Calculated properties

InGaAl4P6 in P3m1, neutral Al-on-In antisite, 48-atom cell
functional: r2SCAN meta-GGA
average outward breathing displacement of the defect's nearest neighbours: -0.134 Å
largest displacement of a host atom: 0.161 Å

Ta3Cu2 in I4/mmm, neutral Ta vacancy (14-fold site), 25-atom cell
functional: r2SCAN meta-GGA
average outward breathing displacement of the defect's nearest neighbours: -0.055 Å
largest displacement of a host atom: 0.112 Å